Calculated properties

We ran r2SCAN+rVV10 shifted to the HSE06 gap on rubidium zinc scandium bromide (RbZnScBr6) in P312 and found that its refractive index at 589 nm (across c) is 1.89 and its refractive index at 589 nm (along c) is 1.84. We ran r2SCAN shifted to the HSE06 gap on CoC6N6H3 in P-31m and found that its refractive index at 589 nm (across c) is 1.69 and its refractive index at 589 nm (along c) is 1.75. We ran r2SCAN shifted to the HSE06 gap on Na3Cr3SiSe8 in R-3m and found that its refractive index at 589 nm (across c) is 3.66 and its refractive index at 589 nm (along c) is 2.90. We ran r2SCAN+rVV10 shifted to the HSE06 gap on silver tin telluride (Ag2SnTe2) in C2/c and found that its refractive index at 589 nm (at 18° from c) is 2.99, its refractive index at 589 nm (at 59° from a) is 4.77 and its refractive index at 589 nm (along b) is 5.51. We ran r2SCAN+rVV10 shifted to the HSE06 gap on thallium silver protactinium sulfide (Tl2AgPaS4) in P2/m and found that its refractive index at 589 nm (at 53° from c) is 3.29, its refractive index at 589 nm (along b) is 3.52 and its refractive index at 589 nm (at 36° from a) is 3.86. When silver manganese tin telluride (Ag2MnSnTe4) in I-42m is calculated with r2SCAN+rVV10 shifted to the HSE06 gap, the refractive index at 589 nm (across c) is 2.92 and the refractive index at 589 nm (along c) is 3.07. When AcInPuO6 in P-31c is calculated with r2SCAN shifted to the HSE06 gap, the refractive index at 589 nm (across c) is 2.17 and the refractive index at 589 nm (along c) is 2.02. We ran r2SCAN+rVV10 shifted to the HSE06 gap on lanthanum silver aluminum telluride (La2AgAlTe5) in Cmc2_1 and found that its refractive index at 589 nm (along a) is 3.83, its refractive index at 589 nm (along b) is 3.66 and its refractive index at 589 nm (along c) is 3.75. We ran r2SCAN shifted to the HSE06 gap + spin-orbit coupling on bismuth aluminum telluride (BiAl2Te4) in P4/nnc and found that its refractive index at 589 nm (across c) is 3.37 and its refractive index at 589 nm (along c) is 3.21. When C10H8N2O8 in P2_1/c is calculated with r2SCAN+rVV10 shifted to the HSE06 gap, the refractive index at 589 nm (at 43° from c) is 1.50, the refractive index at 589 nm (along b) is 2.09 and the refractive index at 589 nm (at 24° from a) is 2.10. We ran r2SCAN shifted to the HSE06 gap + spin-orbit coupling on Tl2PbTe2 in R-3m and found that its refractive index at 589 nm (across c) is 5.78 and its refractive index at 589 nm (along c) is 5.26. We ran r2SCAN+rVV10 shifted to the HSE06 gap on Rb4AgI2Br in P2/m and found that its refractive index at 589 nm (at 10° from a) is 1.96, its refractive index at 589 nm (at 30° from c) is 1.97 and its refractive index at 589 nm (along b) is 2.11. We ran r2SCAN shifted to the HSE06 gap on lanthanum iridium oxide (La6IrO12) in R-3 and found that its refractive index at 589 nm (across c) is 2.37 and its refractive index at 589 nm (along c) is 2.32. We ran r2SCAN shifted to the HSE06 gap on lithium rhodium plutonium sulfide (Li3Rh2PuS6) in C2/m and found that its refractive index at 589 nm (at 54° from c) is 2.97, its refractive index at 589 nm (at 39° from b) is 3.04 and its refractive index at 589 nm (at 40° from c) is 3.13. We ran r2SCAN+rVV10 shifted to the HSE06 gap on neodymium protactinium selenide (NdPaSe4) in C2/m and found that its refractive index at 589 nm (nearly perpendicular to the bc plane) is 2.55, its refractive index at 589 nm (at 5° from c) is 3.17 and its refractive index at 589 nm (along b) is 3.18. When ytterbium bromide (YbBr3) in C2/m is calculated with r2SCAN+rVV10 shifted to the HSE06 gap, the refractive index at 589 nm (nearly perpendicular to the ab plane) is 2.19, the refractive index at 589 nm (along b) is 2.20 and the refractive index at 589 nm (at 7° from a) is 2.23. We ran r2SCAN shifted to the HSE06 gap on barium lanthanum vanadium oxide (Ba3LaV3O12) in Cm and found that its refractive index at 589 nm (along b) is 2.01, its refractive index at 589 nm (at 43° from a) is 2.02 and its refractive index at 589 nm (at 47° from c) is 2.05. In experiments on PbS (Fm-3m), the refractive index is 3.91 and the refractive index is 4.19 (at 6000 nm). We ran r2SCAN+rVV10 shifted to the HSE06 gap on PbS in I4/mmm and found that its refractive index at 589 nm (across c) is 4.28 and its refractive index at 589 nm (along c) is 3.45. In the lab, BaSO4 (baryte, Pnma) shows a refractive index of 1.648 (at 589.3 nm, birefringent). We ran r2SCAN shifted to the HSE06 gap on BaSO4 in P21/c and found that its refractive index at 589 nm (along b) is 1.64, its refractive index at 589 nm (nearly perpendicular to the ab plane) is 1.65 and its refractive index at 589 nm (at 6° from a) is 1.67. When ScOF in Pnma is calculated with r2SCAN shifted to the HSE06 gap, the refractive index at 589 nm (along a) is 1.88, the refractive index at 589 nm (along b) is 1.86 and the refractive index at 589 nm (along c) is 1.82. We ran r2SCAN+U shifted to the HSE06 gap on NaUICl4 in C2/m and found that its refractive index at 589 nm (along b) is 1.71, its refractive index at 589 nm (at 5° from a) is 1.71 and its refractive index at 589 nm (nearly perpendicular to the ab plane) is 1.78. We ran r2SCAN shifted to the HSE06 gap on lithium neptunium selenide (Li7NpSe6) in R3 and found that its refractive index at 589 nm (across c) is 2.68 and its refractive index at 589 nm (along c) is 2.40. We ran r2SCAN+rVV10 shifted to the HSE06 gap on C6H6N4O4 in P-1 and found that its refractive index at 589 nm (perpendicular to the bc plane) is 1.58, its refractive index at 589 nm (at 5° from b) is 2.23 and its refractive index at 589 nm (nearly perpendicular to the ab plane) is 3.11. We ran r2SCAN shifted to the HSE06 gap on zinc tantalum oxide (Zn4Ta2O9) in Pbcn and found that its refractive index at 589 nm (along a) is 2.09, its refractive index at 589 nm (along b) is 2.11 and its refractive index at 589 nm (along c) is 2.04.